DFT results

1. amorphous InGaZnO4 (a-InGaZnO4), Zn atom (bonded to 4 O at 1.84 to 2.06 Å), quenched structure 1, no defects: r2SCAN with semicore states (remark: such values missed their lab check; a learned potential made the glass) C_Q(⁶⁷Zn) -28.4 MHz